{"formula": "RuNb15N20", "sg": "Cm", "xc": "r2SCAN", "net spin moment [μB/atom]": 0.0}
{"formula": "Sr-Rh-Cu compound Sr₂RhCu₂", "sg": "Immm, no. 71", "xc": "r2SCAN", "cell volume per atom [Å³ per atom]": 22}
{"formula": "Ho-Ga compound HoGa", "sg": "Cmcm, no. 63", "xc": "r2SCAN", "remark": "4f moments left out", "largest atomic magnetic moment [Bohr magnetons]": 0.08, "magnetic polarization J [T]": 0.06, "abs((N_↑ − N_↓)/(N_↑ + N_↓)) at EF [%]": 37, "energy advantage of parallel spin alignment over the best alternative arrangement [meV per magnetic atom]": 7, "lab value": "ordered moment = 8.8 μB (orthorhombic Cmcm, for Ho, 3 K, canted 30 deg from c-axis, neutron powder diffraction)"}
{"formula": "TbPt4Ag", "sg": "Cmmm", "case": "(010) surface, slab: large", "xc": "RPBE", "ΔE_H (RPBE) [eV]": -0.21, "ΔE_S (RPBE) [eV]": -2.141, "RPBE adsorption energy difference E_ads(H) − E_ads(S) [eV]": 1.93}
{"formula": "As2 Se1 Te2", "sg": "C2/m, no. 12", "xc": "r²SCAN+D4", "shear modulus G [GPa]": 15, "Young's modulus of elasticity [GPa]": 37}
{"formula": "chalcopyrite zinc germanium phosphide", "case": "neutral V_Zn", "xc": "r²SCAN+rVV10", "change in net spin moment caused by a single vacancy [Bohr magnetons]": 0.00}
{"formula": "LaNi₂SnSb (lanthanum nickel tin antimonide)", "sg": "P4/nmm, no. 129", "case": "(112) facet, slab: large", "xc": "RPBE", "ΔE_F (RPBE) [eV]": -1.49}
{"formula": "calcium metasilicate (CaSiO₃)", "sg": "P2₁/c, no. 14", "xc": "r2SCAN", "compression modulus [GPa]": 99, "lab value": "CaSiO3 (perovskite, Pm-3m): bulk modulus = 246 GPa (third-order Birch-Murnaghan fit, X-ray diffraction compression)"}
{"formula": "pyrochlore Sc2Si2O7", "sg": "Fd-3m", "case": "Sb on Si's site", "xc": "r²SCAN, against HSE06's band edges", "donor level below the CBM [eV]": 0.87, "defect acceptor level above the valence band edge [eV]": 4.81, "trap depth of the deepest defect level, relative to the nearest band edge [eV]": 0.87, "peak emission energy Eem of the defect [eV]": 4.22, "classical energy barrier to non-radiative capture at the defect [eV]": 6.69}
{"formula": "Ru-Rh-Sn compound RuRh₃₆Sn₂₃", "sg": "R3, no. 146", "xc": "r2SCAN", "shear modulus G [GPa]": 49, "Young's modulus of elasticity [GPa]": 134}
{"formula": "TaVB4", "sg": "P6/mmm", "case": "(11-24) surface", "xc": "r²SCAN+rVV10", "work function [eV]": 4.5}
{"formula": "YHf5N6", "sg": "C2/m", "case": "(10-1) surface", "xc": "r2SCAN", "work function [eV]": 1.9}
{"formula": "Ag2 Hg1 S1 Se3 Si1(111̄) surface", "sg": "Cm, no. 8", "xc": "r2SCAN", "remark": "perhaps lowered by a distortion", "specific surface energy [J/m²]": 0.3}
{"formula": "Mg₃CdTe₄ (magnesium cadmium telluride)", "sg": "P4̄m2, no. 115", "case": "vanadium incorporated on the Mg sublattice", "xc": "the study of a defect in HSE06 (in r²SCAN+rVV10's lattice)", "donor ionisation energy EC − ED calculated with HSE06 [eV]": 1.82, "HSE06-calculated depth ΔE of the deepest defect level from the closer of Ec and Ev [eV]": 0.95}
{"formula": "As3 Cs1 O8", "sg": "C2/c, no. 15", "xc": "r2SCAN", "compression modulus [GPa]": 67}
{"formula": "Cd16 Hg16 O31 S1", "sg": "Cm, no. 8", "xc": "r²SCANh", "cell volume per atom [Å³ per atom]": 16}
{"formula": "Ga2 Ge1 Se1", "sg": "I4̄2d, no. 122", "xc": "G₀W₀@r²SCAN (with r²SCAN's spin-orbit coupling added)", "computed minimum direct band gap (G0W0+SOC) [eV]": 1.15, "computed Eg,dir − Eg (G0W0+SOC) [eV]": 0.00}
{"formula": "zircon-type YAsO4", "sg": "I41/amd", "case": "metal: Al", "xc": "HSE06", "reduction limit V_red (vs. Al) [V]": 1.55, "Al capacity of the first reduction step [mAh/g]": 588}
{"formula": "Sr-Mg-Pt compound SrMg₅Pt₂", "sg": "Immm, no. 71", "xc": "r²SCAN+rVV10", "cell volume per atom [Å³ per atom]": 22}
{"formula": "Sr₃Al₂As₄ (strontium aluminum arsenide)", "sg": "C2/c, no. 15", "case": "(001) facet", "xc": "r2SCAN", "specific surface energy [J/m²]": 0.7}
{"formula": "α-PbO", "sg": "P4/nmm", "xc": "vdW-DF-cx", "net spin moment [μB/atom]": 0.0}
{"formula": "Zr-Rh-Ga compound Zr₆Rh₇Ga₁₆", "sg": "Fm3̄m, no. 225", "case": "(100) facet", "xc": "r2SCAN", "specific surface energy [J/m²]": 1.6}
{"formula": "K2Mo3O10", "sg": "C2/c", "xc": "HSE06", "computed Eg^dir [eV]": 5.03, "computed band gap with SOC [eV]": 5.02, "crystallographic density Dx [g/cm^3]": 3.41, "energy above the convex hull of competing phases [meV per atom]": -16, "lab value": "density = 3.6 g/cm³ (single crystal, experimental density, direct density measurement)"}
{"formula": "α-lanthanum metaborate(101̄) surface", "xc": "HSE06, as a correction to r²SCAN", "E_vac − EC (HSE06) [eV]": 0.38, "HSE06-calculated ionization energy (IE) [eV]": 7.72}
{"formula": "Ag2P3O9", "sg": "P63/mcm", "case": "(10-11) surface", "xc": "r2SCAN", "work function [eV]": 7.8}
{"formula": "CaCd₃O₄ (calcium cadmium oxide)", "sg": "Cmmm, no. 65", "case": "(010) facet", "xc": "r²SCAN+rVV10", "remark": "from the mean of two faces 0.7 eV apart", "electron affinity (semilocal DFT) [eV]": 3.95, "IE (semilocal DFT) [eV]": 4.73}
{"formula": "Y₂Zn₅Si (yttrium zinc silicide)", "sg": "Cmcm, no. 63", "xc": "r²SCAN+rVV10", "net spin moment [μB/atom]": 0.0}
{"formula": "MgHgO₂ (magnesium mercury oxide)", "sg": "R3̄m, no. 166", "case": "(011̄2) facet", "xc": "r²SCAN+rVV10", "IP [eV]": 6.1}
{"formula": "Cu₂MgSnTe₄ (copper magnesium tin telluride)", "sg": "I4̄2m, no. 121", "xc": "r2SCAN", "energy cost of the most favourable interchange of two atoms of different species [eV]": 0.14}
{"formula": "Ta-W compound Ta₅W₄", "sg": "I4/mmm, no. 139", "case": "(211) facet", "xc": "r²SCAN+rVV10", "specific surface energy [J/m²]": 3.7}
{"formula": "Mg₃In₂Se₆ (magnesium indium selenide)", "sg": "R3, no. 146", "xc": "r²SCANh", "heat of formation [eV per atom]": -1.1}
{"formula": "η2-CuAl", "sg": "C2/m", "xc": "r²SCAN+rVV10", "compression modulus [GPa]": 130}